Computed values

* InAlPSb (space group R3m), fixed InGaPSb cell: GGA-PBEsol density of states within about 0.2 eV of the Fermi level 0.079 states/eV per atom
* MoWN2 (space group P-3m1): GGA-PBE volume 10.2 Å³ per atom
* LiAgH3 (space group R3c): PET-MAD-S 1.6 (machine-learned potential) lowest optical phonon at the zone centre (negative if imaginary) 144.7 cm⁻¹
* TaNbN (space group Cm): MACE-MPA-0 (machine-learned potential) lowest optical phonon at the zone centre (negative if imaginary) 107.5 cm⁻¹
* Mn2ZnS3 (space group Immm), under uniaxial strain of +4.5% in the [001] direction: HSEsol (remark: not the ground state) magnetic moment 1.67 μB per atom
* LiIn3 (space group Pm-3m): MACE-MPA-0 (machine-learned potential) shear modulus (Hill average) 11.70 GPa, Young's modulus (Hill average) 31.64 GPa, elastic constant C11 50.47 GPa, elastic constant C12 28.50 GPa, elastic constant C44 12.19 GPa, Poisson's ratio (Hill average) 0.353
* Pb2TiSiO6 (space group Fm-3m): GGA-PBEsol (remark: doubtful) electron effective mass 1.61 electron masses
* SnCSi6 (space group P-42m), +2.25% uniaxial strain along [001]: GFN1-xTB (tight binding) calculated band gap 0.00 eV
* Au4PbSnP4 (space group Amm2), (001) plane strained biaxially by -2.25%: GGA-PBE longest distance from Pb to its first shell of neighbours 3.312 Å, strain normal to the (001) plane 1.301 %
* W3MoIr2Cu2 (space group Pm), (010) plane strained biaxially by +1.5%: GGA-PBEsol calculated band gap 0.00 eV
* Na5LiS6 (space group Amm2), (001) plane strained biaxially by -1.5%: HSE06@PBE calculated band gap 1.67 eV
* Ge3Si3N8 (space group C2), (010) plane strained biaxially by +1.2%: GGA-PBE mean in-plane stress, positive in tension 3.755 GPa
* PbSnCdSe3 (space group I4mm), fixed PbSnCdS3 cell: GGA-PBEsol density of states within about 0.2 eV of the Fermi level 0.106 states/eV per atom
* La6Mn23C (space group Fm-3m): GGA-PBE lattice constant a 12.26 Å
* Al2CS (space group P3m1), -2.4% biaxial (11-20) strain at constant perpendicular cell length: SCAN calculated smallest direct gap 2.775 eV
* MgZn3O4 (space group Cm), under uniaxial strain of -0.5% in the [001] direction: rigid-ion Morse (force field) volume 11.7 Å³ per atom
* Sc2GaAl2Sb5 (space group Cc): DFT-LDA hole mass (harmonic mean over directions) 0.394 m_e
* Cu2NiAg (space group F-43m): GGA-PBE volume 13.2 Å³ per atom
* Sn2HfSiO8 (space group C2), on the lattice of Sn2GeSiO8: GGA-PBE electron effective mass 0.60 electron masses
* Li2HfWO6 (space group C2): GGA-PBE formation energy -2.57 eV per atom
* Ta3V8W (space group R3m), (0001) plane strained biaxially by +2.4%: GGA-PBEsol density of states within about 0.4 eV of the Fermi level 0.843 states/eV per atom
* K4Br3Cl (space group Im-3m): MACE-MPA-0 (machine-learned potential) shear modulus (Hill average) 6.23 GPa, Young's modulus (Hill average) 16.13 GPa, elastic constant C11 38.27 GPa, elastic constant C12 0.55 GPa, elastic constant C44 2.29 GPa, Poisson's ratio (Hill average) 0.295
* InScO3 (space group P63/mmc): GGA-PBE density 5.214 g/cm³, mean distance to the nearest neighbour 2.106 Å, lattice constant a 3.466 Å, lattice constant c 12.72 Å, mean distance from the Sc site to its 5 nearest neighbours 2.055 Å
* wurtzite gallium phosphide: GGA-PBE elastic Debye temperature 425.3 K; vs experimental value: GaP (cubic, F-43m): Debye temperature = 445 K (300 K)